r2SCAN meta-GGA run on ferroelectric orthorhombic HfO2, scandium-lanthanum pair (ScHf–LaHf) finished: metastable trap level E_t − E_v (-1/-2) = 0.51 eV